{"formula": "α-cristobalite SiO2(101) with a single-silanol density of 4.9 nm⁻²", "case": "band of the skeletal bend at CH bonded to two C and Hf (the lower in wavenumber of 2 such; 2 modes per cell) at the reacting site after the step O-Hf(C5H5)(NMe2)2* → O-HfH(C5H5)(NMe2)* + MeN=CH2 (earlier: HfCp(NMe2)3 binds at O-H and loses NMe2 as HNMe2), cell area 1.6 nm²", "xc": "r2SCAN+rVV10", "remark": "the product may have lower forms", "proportion of the band due to the named motion [%]": 72}
{"formula": "adsorbate-free β-Si3N4(0001) surface", "case": "band of the wag of CH2 bonded to C and N (2 modes per cell) at the reacting site after the step Hf(NEtMe)4 → Hf(NEtMe)3* + NEtMe*, cell area 1.5 nm²", "xc": "r2SCAN+rVV10", "remark": "the product may have lower forms", "proportion of the band due to the named motion [%]": 58}